First-principles data

Within DFT (r2SCAN), a Cu_{Hf} center (6-fold site) in hafnium silicide Hf3Si2 (No. 127) (1 in every 18 substituted) is found to have a N(E) within ~0.4 eV of EF of 0.561 states/eV per atom.

Within OFR2, a Zr_{Er} center in Er-Pt compound ErPt2 (No. 227) (1 in every 8 substituted) (remark: not the ground state; doubtful) is found to have a N(E) within ~0.4 eV of EF of 1.589 states/eV per atom and a net spin magnetization integrated over the cell of 18.71 μ_B.

Within DFT (PBEsol), vanadium substituting for Zr (site 1 of 3) in Hf-Zr-Co compound HfZr2Co3 (No. 164) (1 in every 12 substituted) is found to have a N(E) within ~0.4 eV of EF of 0.987 states/eV per atom, a near-EF spin polarization of 2.66 %, a net spin magnetization integrated over the cell of 14.29 μ_B and a largest local magnetic moment (spin contribution) of 1.675 μ_B.

Within vdW-DF-cx, B1 LuSe is found to have a N(E) within ~0.4 eV of EF of 0.428 states/eV per atom.

the gold indium antimonide Au4In3Sb (No. 25) was studied in DFT (PBEsol), where its N(E) within ~0.4 eV of EF equals 0.343 states/eV per atom.

Within HISS, a neutral Si_{Pt} center (site 2 of 3) in calcium scandium platinum silicide Ca2ScPt4Si3 (No. 21) (30-atom supercell) is found to have a N(E) within ~0.4 eV of EF of 0.394 states/eV per atom.

Within hybrid DFT (HSE06), a Cd_{Ga} center in Hf-Ru-Ga compound Hf6RuGa2 (No. 189) (1 in every 6 substituted) is found to have a N(E) within ~0.4 eV of EF of 0.783 states/eV per atom.

Within DFT (PBEsol), a Co_{Ni} center in barium nickel tin germanide BaNiSnGe2 (No. 107) (1 in every 5 substituted) is found to have a N(E) within ~0.4 eV of EF of 0.413 states/eV per atom.

Within HSE12s+SOC, the Ti-Ir-Ga compound Ti5IrGa2 (No. 139) is found to have a N(E) within ~0.4 eV of EF of 0.544 states/eV per atom.

Within optPBE-vdW, a Li_{Al} center (next to 1 C and 3 N) in Al8C3N4 (No. 166) (1 in every 24 substituted) is found to have a N(E) within ~0.4 eV of EF of 0.145 states/eV per atom.

As substituting for P in Ti4CP2N (P-3m1) (1 in 8) was studied in hybrid DFT (HSE06), where its N(E) within ~0.4 eV of EF equals 0.324 states/eV per atom.

Within DFT (r2SCAN), Pd substituting for Ni in LaNiN (P42/mmc) (25% Pd) is found to have a N(E) within ~0.4 eV of EF of 0.436 states/eV per atom.

Within DFT (r2SCAN), a Hg_{In} center in Pt-In compound Pt7In (No. 225) (1 in every 4 substituted) is found to have a N(E) within ~0.4 eV of EF of 0.978 states/eV per atom.

B substituting for N (site 2 of 3) in Nb5WC3N3 (P3m1) (1 in 12) was studied in DFT (PBEsol), where its N(E) within ~0.4 eV of EF equals 0.441 states/eV per atom.

A Si_{Al} center in Au-Ag-Al compound Au8Ag3Al2 (No. 65) (1 in every 4 substituted) was studied in DFT (r2SCAN), where its N(E) within ~0.4 eV of EF equals 0.297 states/eV per atom.

A neutral Va_{Zn} center in Nb-Pd-Zn compound NbPd6Zn (No. 123) (32-atom supercell) was studied in DFT (PBEsol), where its N(E) within ~0.4 eV of EF equals 0.659 states/eV per atom.